Calculated properties

Task: estimate the EAM (force field) result for PtPd5 (No. 47).
Answer: bulk modulus K 213 GPa

Task: estimate the PET-OMat-S (machine-learned potential) result for La3InB (Pm-3m).
Answer: bulk modulus K 43 GPa

Task: estimate the EAM (force field) result for PtCuAl (No. 156) (remark: doubtful: it relaxed to a cell whose proportions differ from the given one's by over 8%).
Answer: bulk modulus K 147 GPa

Task: estimate the DFT-PBEsol result for Sc3Y2N5 (R-3m).
Answer: bulk modulus K 191 GPa

Task: estimate the SevenNet-l3i5 (machine-learned potential) result for YSc2GaN4 (I4/mmm) (on the lattice of YSc2InN4).
Answer: bulk modulus K 145 GPa

In experiments on Cu (Fm-3m), the bulk modulus is 138 GPa (fcc).
Q: What does GFN1-xTB (tight binding) give for Cu (Fm-3m)?
A: The bulk modulus K is 72 GPa.

Task: estimate the MACE-MPA-0+D3(BJ) (machine-learned potential) result for InScZnO4 (No. 160).
Answer: bulk modulus K 139 GPa

Task: estimate the PET-OMat-S+D3(BJ) (machine-learned potential) result for HfZr2S5Se (No. 156).
Answer: bulk modulus K 41 GPa

When Fe (Im-3m) is measured, the bulk modulus is 167 GPa (298 K).
Q: What does LAK give for bcc iron (No. 229)?
A: The bulk modulus K is 156 GPa.

Q: What does MACE-MPA-0 (machine-learned potential) give for Al2PSb (No. 115)?
A: The bulk modulus K is 72 GPa.

Task: estimate the DFT-PBE result for LiAg2Al (No. 123).
Answer: bulk modulus K 68 GPa

Q: What does PET-OMat-S+D3(BJ) (machine-learned potential) give for HgMg3S3Se (P3m1)?
A: The bulk modulus K is 55 GPa.

Q: What does PET-OMat-S (machine-learned potential) give for Ta5CrC3N3 (No. 44)?
A: The bulk modulus K is 289 GPa.

Task: estimate the MACE-MPA-0 (machine-learned potential) result for GdLiAl3 (I4mm).
Answer: bulk modulus K 63 GPa

Task: estimate the PET-MAD-S 1.6 (machine-learned potential) result for PbMgSeTe (No. 160).
Answer: bulk modulus K 46 GPa

Task: estimate the Stillinger-Weber (force field) result for CdZn3Se4 (No. 156) (in the CdZn3S4 lattice).
Answer: bulk modulus K 128 GPa

Task: estimate the DFT-PBE result for calcium disilicide (No. 212) (in the SrSi2 lattice).
Answer: bulk modulus K 43 GPa

Q: What does PET-OMat-S (machine-learned potential) give for CoNiTe2 (R-3m)?
A: The bulk modulus K is 86 GPa.

Q: What does PET-MAD-S 1.6 (machine-learned potential) give for WV3C4 (No. 164)?
A: The bulk modulus K is 257 GPa.

Task: estimate the SevenNet-l3i5 (machine-learned potential) result for ScInO3 (R3c).
Answer: bulk modulus K 160 GPa

In the lab, CdTe (zincblende, F-43m) shows a bulk modulus of 42.4 GPa.
Q: What does DFT (LDA) give for wurtzite CdTe (P63mc) (started as wurtzite)?
A: The bulk modulus K is 46 GPa.

When GaSb (F-43m) is measured, the bulk modulus is 56.4 GPa.
Q: What does DFT-PBEsol give for zinc-blende gallium antimonide?
A: The bulk modulus K is 51 GPa.

Experiment gives NbC (Fm-3m) a bulk modulus of 296 GPa.
Q: What does revPBE give for rock-salt niobium carbide (No. 225)?
A: The bulk modulus K is 298 GPa.

Q: What does DFT-PBE give for TaWMoN3 (No. 146)?
A: The bulk modulus K is 351 GPa.

Task: estimate the PET-MAD-S 1.6+D3(BJ) (machine-learned potential) result for Ga2AlP3 (I-4m2).
Answer: bulk modulus K 82 GPa

Q: What does MEAM (force field) give for Co4Pd (Cmcm)?
A: The bulk modulus K is 233 GPa.

Task: estimate the PET-OMat-S (machine-learned potential) result for In2GaAlP4 (P3m1).
Answer: bulk modulus K 67 GPa

Q: What does PET-OMat-S (machine-learned potential) give for VHf2NbO8 (No. 35)?
A: The bulk modulus K is 201 GPa.

Q: What does PET-MAD-S 1.6 (machine-learned potential) give for Ca3BN2Br3 (No. 155)?
A: The bulk modulus K is 21 GPa.

Q: What does DFT-PBEsol give for cubic BaMoO3?
A: The bulk modulus K is 198 GPa.

Q: What does MACE-MPA-0 (machine-learned potential) give for WNb (No. 65) (in the WMo lattice)?
A: The bulk modulus K is 458 GPa.

Q: What does PBEsol+SOC give for half-Heusler MgCuBi?
A: The bulk modulus K is 62 GPa.